DFT results

Formula	Space group	Functional	Interband ε_2 averaged over 800–2500 nm
GeIrTe4	C2/m	r2SCAN+rVV10	28
ScHf5C6	C2/m	DFT-r2SCAN	27
U2Os2Zn	Immm	DFT-r2SCAN	44
AuPd3La2As4	P-4m2	DFT-r2SCAN	31